formula	system	functional	remark	result
reaction dmap* → CH3N(CH3)CH2C(CH3)O* + H* on Ni/Si-terminated NiSi(111)	dmap: 1-dimethylamino-2-propoxide	optB88-vdW//rev-vdW-DF2	the same calculation in rev-vdW-DF2 missed its lab check	forward activation barrier from the adsorbed reactant 1.51 eV
(CH3)3CNH2* dissociation to CH3C(CH2)(CH3)NH2* + H* at the (111) surface of rhodium	-	rev-vdW-DF2	this method missed its lab check	forward activation barrier from the adsorbed reactant 0.64 eV; transition-state energy referenced to the vapour-phase reactant -0.80 eV
the reaction SiBrI2* → SiI2* + Br* on Si-terminated TaSi2(10-12)	-	rev-vdW-DF2	this method missed its lab check	forward activation barrier from the adsorbed reactant 0.26 eV
reaction Ti(N(CH3)2)2(C2H4)Cl* → Ti(N(CH3)2)2Cl* + C2H4* on Al-terminated Al3Ti(110)	-	optB88-vdW//rev-vdW-DF2	the same calculation in rev-vdW-DF2 missed its lab check; DFT didn't follow the whole path	forward activation barrier from the adsorbed reactant 0.61 eV
the reaction Al(acac)I* → Al(acac)* + I* on Al/Ir-terminated IrAl(110)	acac: acetylacetonate	optB88-vdW//rev-vdW-DF2	the same calculation in rev-vdW-DF2 missed its lab check; DFT didn't follow the whole path	forward activation barrier from the adsorbed reactant 0.15 eV
decomposition of surface-bound CH2NH to surface-bound CH2 and NH on silicon-terminated Mo3Si(110)	-	RPBE//rev-vdW-DF2	-	forward activation barrier from the adsorbed reactant 1.46 eV; transition-state energy referenced to the vapour-phase reactant 0.53 eV
the reaction CH3CHO* → CH3CO* + H* on Al/Rh-terminated RhAl(110)	-	RPBE//rev-vdW-DF2	-	forward activation barrier from the adsorbed reactant 0.37 eV; transition-state energy referenced to the vapour-phase reactant 0.28 eV
the reaction CH3CH* → CH3* + CH* on Si-terminated ZrSi2(021) (axes c < a < b)	-	optB88-vdW//rev-vdW-DF2	the same calculation in rev-vdW-DF2 missed its lab check	forward activation barrier from the adsorbed reactant 1.88 eV
surface dissociation step CHOH* + * → HCO* + H* on Al/Co-terminated CoAl(110)	-	rev-vdW-DF2	this method missed its lab check	forward activation barrier from the adsorbed reactant 0.61 eV
reaction Cu(hfac)2* → Cu(CF3C(O)CC(CF3)O)(hfac)* + H* on Al-terminated θ-CuAl2(001) precovered with 1.1 hfac per nm²	1.83 nm² cell, hfac: hexafluoroacetylacetonate	rev-vdW-DF2	this method missed its lab check on clean surfaces' barriers; the surface itself rearranges; the layer rearranges into a higher form than its reference, and a lower one may exist	forward activation barrier from the adsorbed reactant 2.59 eV; transition-state energy referenced to the vapour-phase reactant -3.07 eV; change in transition-state energy from the clean surface, with both energies relative to the gas 0.84 eV
SiH2I2* dissociation into SiHI2* and H* on the Si-terminated (112) surface of tetragonal MoSi2 with 12.1 preadsorbed O atoms per nm²	supercell area of 1.24 nm²	r2SCAN+rVV10//rev-vdW-DF2	the same calculation in rev-vdW-DF2 missed its lab check on clean surfaces' barriers; the surface itself rearranges; the layer has a lower arrangement that the search missed; may include a further rebuilding of the surface	forward activation barrier from the adsorbed reactant 1.13 eV; activation energy of the reverse reaction from the separately adsorbed products 1.74 eV
SiH2OC(CH3)(CHC(CH3)(O))(a) fragmentation to acac(a) + SiH2(a) on (011)-oriented, Si-terminated RhSi (MnP type, axes chosen so that b < a < c)	acac: acetylacetonate	RPBE//rev-vdW-DF2	-	forward activation barrier from the adsorbed reactant 0.94 eV
the reaction cod* → cyclo[CCH2CH2CHCHCH2CH2CH]* + H* on Ir(211)	cod: 1,5-cyclooctadiene	optB88-vdW//rev-vdW-DF2	the same calculation in rev-vdW-DF2 missed its lab check	forward activation barrier from the adsorbed reactant 0.58 eV; transition-state energy referenced to the vapour-phase reactant -2.58 eV
dissociation of adsorbed cyclo[C(CHCH2)CHCH(O)CHCHCH] into cyclo[C(CCH2)CHCH(O)CHCHCH]* and H* on Mo(111)	-	optB88-vdW//rev-vdW-DF2	the same calculation in rev-vdW-DF2 missed its lab check	forward activation barrier from the adsorbed reactant 0.87 eV
elementary step CFC(O)CCO* + * → CFCO* + CCO* on Cu(111)	-	RPBE//rev-vdW-DF2	-	forward activation barrier from the adsorbed reactant 0.61 eV
the reaction CNH2* → NH2* + C* on Ru(10-15)	-	optB88-vdW//rev-vdW-DF2	the same calculation in rev-vdW-DF2 missed its lab check	forward activation barrier from the adsorbed reactant 0.96 eV
the reaction HBr* → Br* + H* on Mo/N-terminated β-Mo2N(001)	-	rev-vdW-DF2	this method missed its lab check; the saddle is mainly another motion than the bond's breaking	forward activation barrier from the adsorbed reactant 0.03 eV; transition-state energy referenced to the vapour-phase reactant -0.53 eV
TiCl2* dissociation into TiCl* and Cl* on the Si-terminated C49-TiSi2(021) surface (a < c < b)	-	r2SCAN+rVV10//rev-vdW-DF2	the same calculation in rev-vdW-DF2 missed its lab check	forward activation barrier from the adsorbed reactant 0.14 eV
reaction IrCp(CO)* → Ir(CO)* + (Cp)* on Si-terminated IrSi(011) (axes b < a < c)	-	optB88-vdW//rev-vdW-DF2	the same calculation in rev-vdW-DF2 missed its lab check	forward activation barrier from the adsorbed reactant 0.41 eV
the reaction HCHO* → CH2* + O* on Si-terminated NiSi2(111)	-	rev-vdW-DF2	this method missed its lab check	forward activation barrier from the adsorbed reactant 1.02 eV; transition-state energy referenced to the vapour-phase reactant -0.45 eV
splitting of Al(C2H5)2Cl* into Al(C2H5)Cl* and C2H5* on Al-terminated γ-TiAl(110)	-	rev-vdW-DF2	this method missed its lab check	forward activation barrier from the adsorbed reactant 0.07 eV; transition-state energy referenced to the vapour-phase reactant -1.42 eV
surface dissociation step CH3NC(CH3)NCH* + * → CH3NC(CH3)NC* + H* on Al/Ni-terminated NiAl(110)	-	RPBE//rev-vdW-DF2	-	forward activation barrier from the adsorbed reactant 1.02 eV
breakup of surface-bound CH3CCH into an adsorbed CH3CC fragment and one hydrogen adatom on the scandium/silicon-terminated (010) face of ScSi (c the shortest axis, b the longest)	-	r2SCAN+rVV10//rev-vdW-DF2	the same calculation in rev-vdW-DF2 missed its lab check	forward activation barrier from the adsorbed reactant 0.85 eV; transition-state energy referenced to the vapour-phase reactant -1.05 eV
iodine transfer from adsorbed SiI4 to the Si-terminated TiSi(210) surface (b < c < a setting) to form adsorbed SiI3	-	rev-vdW-DF2	this method missed its lab check; an adsorbate has partly split; it probably has a faster way to split	forward activation barrier from the adsorbed reactant 0.08 eV
the reaction SiICH2CHCH2* → CH2CHCH2* + SiI* on Ni-terminated δ-Ni2Si(100) (axes b < a < c)	-	optB88-vdW//rev-vdW-DF2	the same calculation in rev-vdW-DF2 missed its lab check; the saddle has no imaginary mode on a rigid slab; an earlier saddle may be higher	forward activation barrier from the adsorbed reactant 0.69 eV
decomposition of adsorbed CCHCHCHC to adsorbed CHCHCHC and adsorbed atomic carbon on Al/Sc-terminated Al3Sc(111)	-	optB88-vdW//rev-vdW-DF2	the same calculation in rev-vdW-DF2 missed its lab check	forward activation barrier from the adsorbed reactant 1.25 eV
the reaction CH2C* → CHC* + H* on Si-terminated CoSi2(111)	-	r2SCAN+rVV10//rev-vdW-DF2	the same calculation in rev-vdW-DF2 missed its lab check	forward activation barrier from the adsorbed reactant 0.92 eV
surface dissociation step Ti(NH2)Br* + * → Ti(NH2)* + Br* on N/Ti-terminated TiN(100)	-	RPBE//rev-vdW-DF2	the top lies below the separated reactants or products	forward activation barrier from the adsorbed reactant 1.42 eV
decomposition of surface-bound cyclo[CH(SiCl2)CHCHCHCH] to surface cyclopentadienyl and surface SiCl2 on NbSi2(10-12) terminated by Si	-	rev-vdW-DF2	this method missed its lab check	forward activation barrier from the adsorbed reactant 0.74 eV
elementary step W(OH)Cl4* + * → WCl4* + OH* on W(110)	-	r2SCAN+rVV10//rev-vdW-DF2	the same calculation in rev-vdW-DF2 missed its lab check	forward activation barrier from the adsorbed reactant 0.14 eV
decomposition of surface-bound Ta(CH3)Cl4 to surface-bound TaCl4 and CH3 on aluminum-terminated Al3Ta(110)	-	optB88-vdW//rev-vdW-DF2	the same calculation in rev-vdW-DF2 missed its lab check	forward activation barrier from the adsorbed reactant 0.39 eV
the reaction BBB* → B2* + B* on Ru/Si-terminated CsCl-type RuSi(110)	-	optB88-vdW//rev-vdW-DF2	the same calculation in rev-vdW-DF2 missed its lab check; the surface itself rearranges; the saddle has no imaginary mode on a rigid slab	forward activation barrier from the adsorbed reactant 1.29 eV